DFT results

Within r2SCAN + Boltzmann transport with a constant mean free path, YNiSi in Pnma, no. 62 (after r2SCAN structural relaxation, unit cell with b < a < c) (remark: this method missed its lab check; so anisotropic that a polycrystal's value can lie far from the mean) is found to have an apparent carrier density from the size of the mean Hall coefficient at 295 K of 2.96 ×10²² cm⁻³ and a Hall mobility at 295 K per nm of mean free path of 1.33 cm²/(V s).

Within PBEsol on HSE06 geometries, W on the Hf site in monoclinic HfO$_{2}$ in P2$_{1}$/c, no. 14 (charge +1, spin 1/2, about C1 symmetry, nucleus: O with 1 W at 2.05 Å and 3 Hf at 2.18 to 2.29 Å, 2.05 Å from the atom with the most spin) is found to have an isotropic ¹⁷O hyperfine coupling a of 1.18 MHz, an axial ¹⁷O hyperfine coupling b (A∥ = a + 2b) of -3.28 MHz, a quadrupole coupling eQVzz/h of ¹⁷O of -2.16 MHz and a net spin on the atom (in its Voronoi cell) of 0.028 electrons.

Within transition-state theory on r2SCAN+rVV10, the reaction O-H* + MoCl5 → O-MoCl4* + HCl at a full inhibitor layer of butanethiol (bound by BuSH + OH* → C4H9S* + H2O; 2.7 per nm²) on non-crystalline TiO$_{2}$ with 4.1 surface OH groups per square nanometer (1.46 nm² supercell, gas pressure 10 Pa) (remark: not checked against measurements; a lower path may exist; an unconfirmed saddle; one patch of a glass that a learned potential made; with estimated vibrations) is found to have a log10 of the prefactor of the reaction from the adsorbed state in s⁻¹ (400 °C) of 13.2 and a log10 of the rate constant of the reaction from the adsorbed state in s⁻¹ (400 °C) of 0.9.

gaseous EtCpH (name: 1-ethylcyclopentadiene) was studied in binary-encounter-Bethe (BEB) theory on Hartree-Fock orbitals with an ωB97M-V threshold (remark: not checked against measurements), where its total electron-impact ionization cross section at 70 eV equals 16.4 Å², its total electron-impact ionization cross section at 100 eV equals 16.0 Å², its total electron-impact ionization cross section at 200 eV equals 12.6 Å², its total electron-impact ionization cross section at 500 eV equals 7.38 Å² and its total electron-impact ionization cross section at 1000 eV equals 4.46 Å².